Relaxed structures from a DFT study of Si on C's site near the interface of Al2O3 on 4H-SiC(0001)

They can include metastable forms and reference structures, such as a clean host or a free molecule. Learned potentials proposed many of the starting structures, and made any amorphous part.

A periodic cell (Al50C74H4O81Si76, charge +2), relaxed in HSE06:
285
Lattice="11.0974 0 0 -0.4268 11.0892 0 0.2194 0.2714 24.2736" pbc="T T T"
C 8.169 0.783 0.117
C 4.268 4.394 0.133
C 5.582 9.613 0.141
C 10.315 3.068 0.221
C 7.303 3.728 0.209
C 6.478 6.635 0.189
C 3.42 7.492 0.229
C 0.432 8.188 0.2
C 8.693 8.902 0.2
C 2.571 10.468 0.213
C 0.051 0.079 0.27
C 5.167 1.493 0.308
C 2.204 2.316 0.349
C 1.282 5.214 0.36
C 9.451 5.961 0.427
Si 4.721 6.139 0.674
Si 6.92 8.393 0.695
Si 6.48 0.245 0.78
Si 8.597 2.507 0.781
Si 5.597 3.246 0.82
Si 1.697 6.995 0.843
Si 3.896 9.208 0.808
Si 8.997 10.669 0.83
Si 0.451 1.826 0.867
Si 7.719 5.433 0.882
Si 0.866 9.882 0.854
Si 3.478 1.052 0.956
Si 2.628 4.03 0.975
Si 10.696 4.722 1.045
Si 9.909 7.684 0.967
C 4.71 6.163 2.598
C 6.955 8.447 2.603
C 6.465 0.28 2.721
C 8.592 2.513 2.724
C 5.591 3.249 2.739
C 3.86 9.218 2.687
C 9.03 10.663 2.74
C 3.465 1.039 2.814
C 0.487 1.791 2.771
C 2.607 4.001 2.832
C 7.717 5.465 2.784
C 1.748 6.953 2.771
C 9.88 7.698 2.833
C 0.913 9.914 2.763
C 10.709 4.731 2.884
Si 5.199 7.919 2.997
Si 7.329 10.156 3.342
Si 1.749 0.547 3.4
Si 9.867 1.3 3.38
Si 6.886 2.018 3.35
Si 3.903 2.772 3.414
Si 0.899 3.496 3.449
Si 8.984 4.228 3.423
Si 6 4.979 3.35
Si 3.037 5.731 3.384
Si 0.053 6.466 3.446
Si 8.154 7.201 3.367
Si 2.189 8.678 3.37
Si 10.299 9.433 3.395
Si 4.34 10.893 3.375
Si 5.205 7.9 5.184
C 1.754 0.548 5.303
C 9.876 1.323 5.289
C 6.878 2.028 5.269
C 3.888 2.769 5.309
C 0.88 3.491 5.33
C 8.984 4.256 5.315
C 6.002 4.97 5.274
C 2.97 5.666 5.298
C 0.043 6.467 5.33
C 8.147 7.216 5.283
C 2.195 8.665 5.293
C 10.298 9.438 5.296
C 7.371 10.226 5.265
C 4.333 10.912 5.289
Si 6.474 0.322 5.928
Si 3.436 1.075 5.944
Si 0.465 1.787 5.946
Si 8.573 2.533 5.931
Si 5.598 3.238 5.93
Si 2.563 3.963 5.95
Si 10.698 4.736 5.949
Si 7.704 5.49 5.933
Si 9.882 7.717 5.939
Si 9.051 10.716 5.929
Si 1.742 6.938 5.963
Si 0.878 9.941 5.952
Si 4.617 5.982 6.056
Si 7.107 8.589 6.053
Si 3.687 9.393 6.101
C 6.447 0.3 7.805
C 3.461 1.043 7.821
C 0.478 1.776 7.826
C 8.566 2.525 7.816
C 5.603 3.268 7.814
C 2.606 3.994 7.834
C 10.71 4.739 7.828
C 7.723 5.494 7.807
C 1.754 6.948 7.836
C 9.861 7.714 7.81
C 0.91 9.905 7.827
C 9.013 10.669 7.812
C 4.725 6.189 7.891
C 6.899 8.459 7.879
C 3.875 9.19 7.897
Si 5.177 1.543 8.448
Si 10.276 3.006 8.449
Si 8.144 0.802 8.459
Si 2.18 2.279 8.476
Si 7.307 3.781 8.472
Si 4.31 4.461 8.505
Si 1.318 5.218 8.482
Si 9.433 5.989 8.456
Si 6.459 6.706 8.482
Si 3.444 7.435 8.504
Si 0.47 8.175 8.475
Si 8.61 8.951 8.5
Si 5.61 9.687 8.508
Si 2.578 10.445 8.526
Si 10.72 11.144 8.462
C 8.116 0.788 10.344
C 5.173 1.553 10.309
C 10.266 2.989 10.32
C 9.45 6.009 10.319
C 10.728 11.121 10.334
C 2.194 2.283 10.372
C 7.315 3.805 10.378
C 4.32 4.478 10.375
C 1.323 5.207 10.378
C 6.459 6.712 10.351
C 3.45 7.447 10.38
C 0.48 8.165 10.355
C 8.583 8.949 10.352
C 5.584 9.663 10.386
C 2.599 10.434 10.396
Si 0.468 1.768 10.921
Si 8.55 2.513 10.917
Si 8.997 10.669 10.938
Si 6.403 0.302 11.004
Si 3.487 1.077 10.991
Si 5.622 3.265 10.955
Si 2.615 4.003 10.984
Si 10.677 4.729 10.953
Si 4.761 6.22 10.973
Si 1.745 6.921 10.996
Si 9.857 7.722 10.99
Si 6.875 8.427 11.021
Si 3.877 9.171 10.992
Si 0.896 9.879 10.985
Si 7.78 5.551 11.05
H 0.498 1.726 12.391
O 10.556 4.665 12.528
H 4.743 6.2 12.459
O 6.175 0.351 12.622
O 8.429 2.456 12.567
O 5.61 3.192 12.615
O 1.825 6.876 12.646
O 9.75 7.895 12.632
O 6.907 8.296 12.61
O 3.768 9.268 12.628
O 0.88 9.665 12.614
O 9.073 10.752 12.56
O 3.634 1.164 12.653
O 2.768 4.017 12.652
O 7.983 5.732 12.665
Al 4.251 10.836 13.505
Al 4.011 2.903 13.593
Al 8.108 7.435 13.575
Al 9.369 4.09 13.689
Al 1.992 8.478 13.715
Al 10.178 9.426 13.725
Al 9.576 1.037 13.783
Al 6.912 2.37 13.775
Al 2.554 5.419 13.966
O 10.342 2.61 14.133
O 10.503 11.116 14.412
O 7.964 1.032 14.61
O 5.144 1.944 14.646
O 7.749 3.777 14.595
O 8.695 8.916 14.622
O 2.711 10.146 14.607
O 3.938 4.396 14.741
O 2.873 7.085 14.736
O 0.468 8.741 14.795
O 2.045 1.703 14.875
Al 1.11 11.081 14.897
O 1.264 4.558 14.969
Al 0.712 2.813 15.07
O 9.774 5.218 15.063
O 5.15 10.469 15.146
O 7.637 6.824 15.245
Al 7.955 5.143 15.737
Al 6.688 11.183 15.784
Al 0.141 5.496 15.995
Al 3.825 9.618 16.079
Al 8.152 8.387 16.228
Al 4.751 1.38 16.261
Al 4.453 4.401 16.427
Al 2.85 7.167 16.496
O 10.959 2.395 16.633
O 0.99 6.886 16.649
Al 0.383 8.613 16.624
O 0.593 10.694 16.625
O 6.242 4.384 16.756
O 4.533 8.01 16.82
O 6.41 1.383 16.897
O 2.316 8.889 16.857
O 7.373 10.018 16.896
O 3.476 11.125 17.035
O 4.064 2.781 17.138
O 9.708 8.452 17.155
O 8.893 5.075 17.326
O 3.264 5.539 17.268
Al 0.236 0.96 17.576
O 0.347 4.702 17.641
Al 6.858 2.951 17.688
O 7.297 7.454 17.713
Al 10.037 3.574 17.75
Al 1.92 10.456 17.862
O 8.535 2.626 18.084
Al 5.634 7.784 18.196
O 1.849 1.116 18.381
Al 1.881 5.177 18.404
Al 8.655 6.496 18.359
O 9.661 11.222 18.542
Al 3.284 2.127 18.577
O 0.584 9.067 18.606
Al 7.125 10.316 18.677
O 5.546 9.487 18.877
Al 9.902 9.088 18.969
O 10.636 2.608 19.223
O 2.383 3.567 19.202
Al 9.152 1.46 19.391
O 6.176 3.458 19.353
O 9.826 7.256 19.429
O 2.681 10.016 19.367
O 4.606 1.192 19.468
O 5.368 6.451 19.498
O 7.372 0.814 19.555
O 8.193 9.31 19.606
Al 4.305 10.474 19.648
O 1.692 6.436 19.679
O 8.142 5.526 19.766
Al 1.782 8.408 19.811
Al 6.487 5.114 19.925
Al 1.014 2.838 20.096
Al 5.933 2.039 20.433
O 3.397 8.129 20.564
Al 9.432 6.293 20.917
O 10.224 9.709 20.938
O 1.51 1.369 21.032
Al 4.425 6.879 21.024
O 9.616 1.164 21.198
O 0.679 4.172 21.189
Al 1.503 5.804 21.412
Al 8.537 9.192 21.388
O 4.516 10.327 21.416
Al 11.153 0.271 21.481
O 1.375 9.048 21.505
O 4.415 2.544 21.593
O 3.417 5.47 21.594
O 11.02 6.821 21.741
O 8.294 7.41 21.718
O 7.198 2.333 21.793
O 6.449 5.139 21.767
O 5.72 7.865 21.839
O 9.243 4.691 22.02
Al 3.034 9.324 21.986
O 7.284 10.35 21.966
Al 2.978 1.439 22.095
Al 8.257 0.94 22.361
Al 5.759 9.589 22.441
Al 7.654 3.952 22.504
Al 6.889 6.775 22.53
Al 0.003 8.507 22.503
Al 3.93 4.045 22.578
Al 10.838 4.207 22.723
O 2.74 10.958 23.003
O 0.394 0.369 23.137
O 3.511 8.054 23.101
O 9.403 9.162 23.099
O 2.601 2.796 23.174
O 1.227 5.247 23.226
H 5.358 1.762 23.488
H 9.723 6.276 23.612

A periodic cell (Al50C74H4O81Si76, charge +1, net moment 1 μB), relaxed in HSE06:
285
Lattice="11.0974 0 0 -0.4268 11.0892 0 0.2194 0.2714 24.2736" pbc="T T T"
C 8.168 0.784 0.119
C 4.268 4.397 0.137
C 5.581 9.613 0.146
C 10.314 3.069 0.223
C 7.303 3.73 0.212
C 6.479 6.636 0.194
C 3.42 7.493 0.231
C 0.433 8.188 0.204
C 8.692 8.902 0.203
C 2.57 10.469 0.216
C 0.049 0.081 0.273
C 5.165 1.494 0.31
C 2.202 2.318 0.353
C 1.282 5.216 0.363
C 9.451 5.963 0.429
Si 4.722 6.143 0.689
Si 6.919 8.393 0.709
Si 6.477 0.245 0.789
Si 8.596 2.508 0.788
Si 5.596 3.246 0.828
Si 3.893 9.21 0.818
Si 8.996 10.67 0.837
Si 0.449 1.827 0.874
Si 7.719 5.434 0.892
Si 1.7 6.997 0.853
Si 0.865 9.886 0.861
Si 3.477 1.053 0.961
Si 2.627 4.032 0.983
Si 9.909 7.686 0.975
Si 10.697 4.724 1.052
C 4.713 6.166 2.607
C 6.952 8.443 2.612
C 6.462 0.279 2.723
C 8.591 2.512 2.726
C 5.591 3.249 2.742
C 3.855 9.22 2.687
C 9.025 10.662 2.742
C 3.461 1.043 2.814
C 0.484 1.793 2.772
C 2.607 4.005 2.835
C 7.718 5.464 2.789
C 1.75 6.956 2.773
C 9.881 7.699 2.835
C 0.908 9.917 2.763
C 10.709 4.732 2.886
Si 5.191 7.928 3.026
Si 1.746 0.549 3.407
Si 9.865 1.298 3.386
Si 6.884 2.014 3.358
Si 3.901 2.774 3.421
Si 8.985 4.227 3.43
Si 6.001 4.978 3.363
Si 3.04 5.736 3.393
Si 8.158 7.2 3.382
Si 2.183 8.685 3.383
Si 10.296 9.435 3.404
Si 7.324 10.153 3.353
Si 4.332 10.896 3.386
Si 0.9 3.497 3.454
Si 0.057 6.468 3.454
Si 5.187 7.92 5.213
C 1.75 0.551 5.305
C 9.876 1.316 5.292
C 6.881 2.012 5.272
C 3.887 2.776 5.313
C 0.885 3.49 5.333
C 8.992 4.246 5.319
C 6.016 4.944 5.28
C 2.982 5.673 5.303
C 0.06 6.462 5.334
C 8.187 7.203 5.292
C 2.156 8.684 5.298
C 10.29 9.439 5.301
C 7.364 10.213 5.27
C 4.314 10.937 5.293
Si 6.467 0.304 5.922
Si 3.442 1.074 5.937
Si 0.469 1.782 5.943
Si 8.575 2.522 5.93
Si 5.608 3.228 5.926
Si 2.573 3.971 5.946
Si 10.707 4.734 5.948
Si 7.715 5.483 5.929
Si 9.893 7.706 5.935
Si 0.875 9.932 5.944
Si 9.041 10.702 5.926
Si 4.651 5.983 6.041
Si 1.756 6.945 5.956
Si 7.108 8.547 6.036
Si 3.705 9.365 6.064
C 6.446 0.293 7.804
C 3.459 1.044 7.821
C 0.478 1.775 7.827
C 8.568 2.52 7.817
C 5.606 3.261 7.815
C 2.609 3.994 7.834
C 10.714 4.736 7.829
C 7.729 5.489 7.808
C 1.76 6.948 7.835
C 9.869 7.71 7.812
C 0.907 9.907 7.827
C 9.012 10.665 7.813
C 4.732 6.183 7.889
C 6.907 8.451 7.879
C 3.868 9.194 7.893
Si 5.176 1.536 8.442
Si 10.279 3.003 8.445
Si 8.142 0.794 8.453
Si 2.183 2.276 8.469
Si 7.309 3.776 8.466
Si 4.315 4.461 8.497
Si 1.324 5.219 8.475
Si 9.438 5.988 8.453
Si 6.463 6.702 8.477
Si 3.453 7.438 8.49
Si 0.476 8.176 8.469
Si 8.609 8.944 8.493
Si 5.606 9.675 8.493
Si 2.584 10.437 8.514
Si 10.721 11.14 8.456
C 8.116 0.784 10.345
C 5.174 1.549 10.309
C 10.267 2.987 10.32
C 9.454 6.006 10.32
C 10.727 11.119 10.332
C 2.194 2.281 10.372
C 7.319 3.801 10.377
C 4.323 4.474 10.373
C 1.327 5.205 10.376
C 6.464 6.705 10.353
C 3.454 7.443 10.375
C 0.484 8.164 10.357
C 8.586 8.945 10.352
C 5.585 9.656 10.383
C 2.6 10.434 10.395
Si 0.469 1.766 10.915
Si 8.551 2.507 10.911
Si 5.624 3.261 10.946
Si 10.682 4.727 10.949
Si 8.999 10.665 10.932
Si 6.402 0.295 10.998
Si 3.487 1.074 10.986
Si 2.618 4.001 10.976
Si 7.785 5.546 11.047
Si 4.763 6.216 10.966
Si 1.749 6.92 10.988
Si 9.861 7.722 10.985
Si 6.877 8.423 11.015
Si 3.876 9.168 10.982
Si 0.898 9.881 10.979
H 0.495 1.722 12.388
O 10.567 4.663 12.527
H 4.738 6.195 12.455
O 6.173 0.344 12.62
O 8.431 2.451 12.567
O 5.617 3.192 12.611
O 2.772 4.017 12.65
O 1.829 6.874 12.644
O 9.753 7.894 12.632
O 6.911 8.288 12.608
O 3.759 9.263 12.626
O 0.877 9.673 12.614
O 9.074 10.749 12.558
O 3.636 1.167 12.654
O 7.996 5.719 12.668
Al 4.246 10.833 13.494
Al 4.022 2.912 13.58
Al 8.115 7.432 13.569
Al 9.366 4.1 13.677
Al 1.998 8.483 13.702
Al 10.173 9.433 13.713
Al 9.571 1.044 13.772
Al 6.912 2.372 13.771
Al 2.553 5.422 13.954
O 10.335 2.617 14.135
O 10.49 11.12 14.417
O 7.961 1.035 14.61
O 5.148 1.959 14.648
O 7.749 3.779 14.595
O 8.698 8.914 14.621
O 2.712 10.145 14.607
O 3.938 4.401 14.738
O 2.873 7.087 14.735
O 0.471 8.757 14.793
O 2.034 1.69 14.887
Al 1.099 11.068 14.892
O 1.266 4.556 14.967
Al 0.708 2.809 15.066
O 9.774 5.223 15.059
O 5.143 10.479 15.147
O 7.636 6.824 15.244
Al 7.959 5.145 15.733
Al 6.684 11.188 15.783
Al 0.141 5.495 15.991
Al 3.82 9.622 16.076
Al 8.15 8.389 16.226
Al 4.746 1.38 16.255
Al 4.448 4.4 16.424
Al 2.845 7.169 16.493
O 10.953 2.399 16.635
O 0.983 6.89 16.64
Al 0.378 8.618 16.62
O 0.585 10.687 16.626
O 6.236 4.384 16.759
O 4.53 8.012 16.821
O 6.404 1.384 16.898
O 2.313 8.889 16.859
O 7.368 10.019 16.894
O 3.471 11.127 17.035
O 4.058 2.781 17.138
O 9.704 8.454 17.157
O 8.893 5.079 17.323
O 3.259 5.541 17.268
Al 0.231 0.958 17.569
O 0.347 4.706 17.64
Al 6.851 2.952 17.691
O 7.291 7.455 17.712
Al 10.035 3.577 17.751
Al 1.916 10.455 17.862
O 8.529 2.633 18.085
Al 5.629 7.786 18.199
O 1.843 1.115 18.377
Al 1.879 5.176 18.408
Al 8.651 6.498 18.359
O 9.653 11.23 18.537
Al 3.278 2.123 18.576
O 0.582 9.065 18.609
Al 7.123 10.318 18.677
O 5.543 9.49 18.877
Al 9.901 9.088 18.976
O 10.629 2.617 19.227
O 2.378 3.565 19.202
Al 9.146 1.465 19.392
O 6.169 3.461 19.356
O 9.824 7.254 19.43
O 2.677 10.019 19.368
O 4.602 1.192 19.47
O 5.363 6.456 19.504
O 7.369 0.816 19.551
O 8.188 9.308 19.605
O 1.69 6.436 19.681
Al 4.302 10.474 19.654
O 8.137 5.527 19.764
Al 1.779 8.41 19.817
Al 6.482 5.118 19.931
Al 1.008 2.841 20.101
Al 5.923 2.045 20.441
O 3.395 8.133 20.565
Al 9.428 6.293 20.92
O 10.219 9.717 20.926
O 1.506 1.371 21.031
Al 4.422 6.885 21.038
O 9.611 1.168 21.198
O 0.676 4.175 21.192
Al 1.501 5.805 21.419
Al 8.536 9.194 21.391
O 4.517 10.326 21.42
Al 11.147 0.274 21.484
O 1.371 9.047 21.508
O 4.41 2.547 21.594
O 3.416 5.47 21.595
O 11.018 6.824 21.74
O 8.29 7.411 21.715
O 7.195 2.336 21.792
O 6.449 5.143 21.769
O 5.723 7.869 21.842
O 9.241 4.693 22.018
Al 3.03 9.327 21.996
O 7.283 10.354 21.964
Al 2.971 1.442 22.102
Al 8.255 0.943 22.369
Al 7.652 3.954 22.513
Al 6.889 6.779 22.54
Al 0.007 8.502 22.52
Al 5.76 9.592 22.451
Al 3.927 4.048 22.589
Al 10.835 4.211 22.731
O 2.734 10.96 23
O 0.386 0.373 23.137
O 3.508 8.045 23.098
O 9.404 9.16 23.097
O 2.595 2.802 23.174
O 1.225 5.253 23.227
H 5.359 1.762 23.489
H 9.721 6.277 23.614

A periodic cell (Al50C74H4O81Si76), relaxed in HSE06:
285
Lattice="11.0974 0 0 -0.4268 11.0892 0 0.2194 0.2714 24.2736" pbc="T T T"
C 8.167 0.784 0.121
C 4.269 4.399 0.141
C 10.314 3.071 0.225
C 7.303 3.73 0.215
C 6.482 6.636 0.198
C 3.422 7.493 0.231
C 0.436 8.189 0.207
C 8.694 8.902 0.204
C 5.582 9.613 0.15
C 2.57 10.469 0.218
C 0.048 0.082 0.274
C 5.165 1.495 0.31
C 2.201 2.32 0.356
C 1.283 5.219 0.366
C 9.452 5.963 0.43
Si 4.725 6.146 0.703
Si 6.919 8.392 0.723
Si 6.476 0.245 0.799
Si 8.596 2.508 0.795
Si 5.596 3.246 0.836
Si 3.893 9.21 0.83
Si 8.996 10.669 0.843
Si 0.449 1.828 0.88
Si 7.72 5.435 0.901
Si 1.704 6.998 0.862
Si 0.864 9.889 0.868
Si 3.476 1.054 0.966
Si 2.628 4.034 0.99
Si 9.911 7.687 0.983
Si 10.699 4.726 1.058
C 4.719 6.169 2.614
C 6.952 8.439 2.619
C 6.46 0.276 2.724
C 8.59 2.51 2.728
C 5.592 3.247 2.744
C 3.852 9.223 2.687
C 9.021 10.661 2.743
C 3.457 1.048 2.813
C 0.482 1.796 2.774
C 2.608 4.01 2.837
C 7.722 5.462 2.792
C 1.753 6.959 2.774
C 9.885 7.699 2.837
C 0.904 9.921 2.763
C 10.711 4.733 2.888
Si 5.186 7.934 3.06
Si 1.745 0.55 3.413
Si 9.864 1.295 3.391
Si 6.883 2.008 3.364
Si 3.901 2.776 3.429
Si 8.988 4.224 3.435
Si 6.005 4.975 3.376
Si 3.047 5.742 3.404
Si 8.164 7.198 3.396
Si 2.179 8.691 3.397
Si 10.293 9.436 3.412
Si 7.319 10.147 3.363
Si 4.326 10.899 3.398
Si 0.902 3.499 3.46
Si 0.064 6.47 3.461
Si 5.174 7.939 5.244
C 1.745 0.556 5.306
C 9.876 1.309 5.294
C 6.884 1.993 5.275
C 3.886 2.785 5.316
C 0.892 3.49 5.336
C 9.003 4.234 5.321
C 6.035 4.912 5.285
C 3.002 5.684 5.306
C 0.081 6.458 5.337
C 8.231 7.184 5.298
C 2.115 8.705 5.302
C 10.277 9.441 5.304
C 7.354 10.194 5.274
C 4.293 10.966 5.296
Si 6.455 0.282 5.914
Si 3.446 1.078 5.929
Si 0.47 1.78 5.941
Si 8.576 2.512 5.928
Si 5.617 3.215 5.921
Si 2.586 3.985 5.942
Si 10.716 4.734 5.946
Si 7.728 5.474 5.924
Si 1.775 6.958 5.947
Si 9.909 7.696 5.931
Si 0.866 9.928 5.936
Si 9.026 10.689 5.922
Si 4.698 5.988 6.023
Si 7.107 8.493 6.014
Si 3.724 9.336 6.021
C 6.444 0.286 7.803
C 3.456 1.048 7.821
C 0.478 1.776 7.827
C 8.57 2.514 7.818
C 5.609 3.254 7.816
C 2.612 3.995 7.834
C 10.718 4.735 7.83
C 7.736 5.483 7.808
C 1.766 6.95 7.834
C 9.877 7.708 7.814
C 0.903 9.911 7.828
C 9.01 10.662 7.814
C 4.741 6.178 7.887
C 6.915 8.442 7.878
C 3.859 9.202 7.891
Si 8.139 0.786 8.447
Si 5.174 1.529 8.435
Si 10.28 3.002 8.441
Si 9.443 5.987 8.449
Si 10.72 11.137 8.449
Si 2.185 2.276 8.463
Si 7.311 3.772 8.46
Si 4.321 4.463 8.487
Si 1.331 5.223 8.468
Si 6.467 6.7 8.473
Si 3.463 7.445 8.474
Si 0.482 8.179 8.463
Si 8.607 8.938 8.486
Si 5.6 9.662 8.477
Si 2.589 10.432 8.502
C 8.115 0.78 10.344
C 5.175 1.545 10.308
C 10.268 2.987 10.32
C 9.459 6.004 10.321
C 10.726 11.12 10.331
C 2.194 2.281 10.372
C 7.322 3.797 10.376
C 4.326 4.47 10.37
C 1.33 5.206 10.373
C 6.469 6.699 10.356
C 3.458 7.441 10.37
C 0.489 8.165 10.358
C 8.589 8.942 10.351
C 5.586 9.65 10.381
C 2.598 10.436 10.396
Si 0.469 1.765 10.91
Si 8.552 2.503 10.904
Si 5.626 3.258 10.936
Si 10.688 4.726 10.944
Si 8.999 10.662 10.925
Si 6.401 0.289 10.991
Si 3.486 1.073 10.981
Si 2.621 4 10.968
Si 7.791 5.541 11.044
Si 4.765 6.213 10.959
Si 1.755 6.92 10.98
Si 9.866 7.722 10.98
Si 6.88 8.419 11.011
Si 3.874 9.166 10.973
Si 0.899 9.885 10.973
H 0.491 1.722 12.385
H 4.736 6.189 12.449
O 10.58 4.662 12.526
O 6.171 0.338 12.618
O 8.434 2.449 12.565
O 5.624 3.193 12.606
O 2.776 4.019 12.647
O 1.833 6.874 12.642
O 9.756 7.892 12.633
O 6.916 8.28 12.607
O 3.748 9.258 12.624
O 0.873 9.681 12.615
O 9.075 10.747 12.556
O 3.638 1.172 12.655
O 8.012 5.703 12.672
Al 4.241 10.832 13.483
Al 4.033 2.92 13.566
Al 8.123 7.429 13.563
Al 9.36 4.111 13.662
Al 2.006 8.49 13.687
Al 10.169 9.44 13.701
Al 9.566 1.052 13.76
Al 6.913 2.375 13.765
Al 2.552 5.427 13.94
O 10.327 2.624 14.136
O 10.476 11.125 14.422
O 7.958 1.037 14.608
O 5.149 1.971 14.649
O 7.748 3.78 14.597
O 8.701 8.911 14.621
O 2.713 10.147 14.607
O 3.938 4.406 14.734
O 2.873 7.09 14.733
O 0.475 8.775 14.791
O 2.019 1.676 14.897
Al 1.087 11.052 14.885
O 1.268 4.554 14.965
Al 0.703 2.806 15.061
O 9.774 5.227 15.055
O 5.139 10.486 15.147
O 7.636 6.825 15.242
Al 7.964 5.146 15.728
Al 6.681 11.192 15.781
Al 0.144 5.494 15.984
Al 3.816 9.625 16.074
Al 4.741 1.38 16.249
Al 8.149 8.39 16.223
Al 4.444 4.399 16.42
Al 2.841 7.17 16.489
O 10.949 2.403 16.636
O 0.978 6.894 16.631
Al 0.374 8.622 16.616
O 0.579 10.681 16.628
O 6.228 4.384 16.763
O 4.527 8.014 16.823
O 6.399 1.386 16.899
O 2.312 8.89 16.86
O 7.364 10.021 16.892
O 3.466 11.129 17.035
O 4.051 2.78 17.137
O 9.701 8.456 17.159
O 8.892 5.083 17.321
O 3.254 5.542 17.267
Al 0.227 0.957 17.56
O 0.346 4.71 17.638
Al 6.844 2.954 17.694
O 7.287 7.457 17.712
Al 10.032 3.581 17.751
Al 1.913 10.454 17.862
O 8.524 2.64 18.086
Al 5.625 7.787 18.203
O 1.837 1.114 18.373
Al 1.878 5.176 18.41
Al 8.646 6.5 18.358
O 9.645 11.238 18.53
Al 3.273 2.12 18.575
O 0.58 9.064 18.611
Al 7.122 10.32 18.676
O 5.54 9.493 18.877
Al 9.9 9.087 18.981
O 10.623 2.627 19.231
O 2.372 3.563 19.201
Al 9.142 1.47 19.393
O 6.162 3.465 19.36
O 9.821 7.252 19.429
O 2.674 10.023 19.369
O 7.367 0.818 19.546
O 4.598 1.193 19.471
O 5.359 6.461 19.51
O 8.185 9.306 19.603
O 1.689 6.436 19.683
Al 4.3 10.473 19.661
O 8.133 5.527 19.761
Al 1.778 8.412 19.822
Al 6.477 5.122 19.937
Al 1.002 2.845 20.105
Al 5.914 2.051 20.448
O 3.394 8.137 20.564
Al 9.426 6.292 20.922
O 10.214 9.726 20.913
O 1.502 1.374 21.029
Al 4.419 6.893 21.054
O 9.606 1.172 21.196
O 0.673 4.178 21.194
Al 1.501 5.806 21.425
Al 8.537 9.196 21.394
O 4.518 10.325 21.424
Al 11.141 0.276 21.486
O 1.367 9.046 21.512
O 4.404 2.549 21.594
O 3.415 5.47 21.595
O 11.016 6.825 21.739
O 8.288 7.412 21.712
O 7.193 2.339 21.791
O 6.45 5.146 21.772
O 5.727 7.873 21.844
O 9.24 4.695 22.016
Al 3.027 9.329 22.006
O 7.284 10.357 21.961
Al 2.963 1.445 22.109
Al 8.254 0.946 22.377
Al 7.651 3.956 22.521
Al 6.89 6.782 22.549
Al 0.012 8.495 22.537
Al 5.763 9.595 22.461
Al 3.924 4.05 22.599
Al 10.834 4.216 22.739
O 2.728 10.961 22.997
O 0.381 0.379 23.136
O 3.508 8.034 23.092
O 9.407 9.159 23.093
O 2.589 2.808 23.174
O 1.225 5.258 23.227
H 5.36 1.76 23.491
H 9.72 6.279 23.616
